Computed values

Q: What does r2SCAN give for GaAlBN$_{3}$ in P3m1?
A: The calculated band gap is 3.48 eV.